DFT results

| compound | functional | remark | 0 K thermochemical limit for the reaction [eV] |
|---|---|---|---|
| gas-phase dissociative ionization e⁻ + SbEtCl2 → SbCl2 + C2H5⁺ + 2 e⁻ | PBE0-D3(BJ)//ωB97X-D3(BJ) | not checked against measurements | 10.50 |
| gas-phase dissociative electron attachment e⁻ + AlH2(SMe) → AlH2⁻ + SMe | PBE0-D3(BJ)//ωB97X-D3(BJ) | not checked against measurements | 2.76 |
| Cl⁻ production by DEA to gas-phase TaCl$_5$(CO) with TaCl$_4$(CO) as the neutral fragment | ωB97M-V//ωB97X-D3(BJ) | not checked against measurements | -0.17 |
| gas-phase dissociative ionization e⁻ + HfCl3(StBu) → HfCl3 + StBu⁺ (rearranged) + 2 e⁻ | B2GP-PLYP-D3(BJ)//ωB97X-D3(BJ) | not checked against measurements | 10.44 |
| electron-impact polar dissociation of ScI gas to I⁻ + Sc⁺ | PBE0-D3(BJ)//ωB97X-D3(BJ) | not checked against measurements; a ground state's spin is unsure | 6.68 |
| dissociative ionization of gaseous CoCl(CO)$_2$ by electron impact to give CoCl(CO) + CO⁺ + 2 e⁻ | PBE0-D3(BJ)//ωB97X-D3(BJ) | not checked against measurements | 14.97 |
| I⁺ fragment ion production via e⁻ + CHF$_2$I → CHF$_2$ + I⁺ + 2e⁻ in the gas phase | ωB97M-V//ωB97X-D3(BJ) | - | 12.51 |
| the gas-phase dissociative electron attachment e⁻ + CFCl2Br → CFClBr⁻ + Cl | CCSD(T)//ωB97X-D3(BJ) | not checked against measurements | 0.94 |
| gas-phase dissociative electron attachment e⁻ + GaMe(SH) → GaMe + SH⁻ | PBE0-D3(BJ)//ωB97X-D3(BJ) | not checked against measurements | -0.05 |
| gas-phase dissociative ionization e⁻ + GaHMeCl → GaMeCl + H⁺ + 2 e⁻ | ωB97M-V//ωB97X-D3(BJ) | not checked against measurements | 16.76 |
| gas-phase dissociative ionization e⁻ + GeMe2Cl → GeMeCl + CH3⁺ + 2 e⁻ | B2GP-PLYP-D3(BJ)//ωB97X-D3(BJ) | not checked against measurements | 11.47 |
| ion-pair production in the gas phase (e + InHI$_2$ → InI$_2$⁺ + H⁻ + e) | B2GP-PLYP-D3(BJ)//ωB97X-D3(BJ) | not checked against measurements | 9.37 |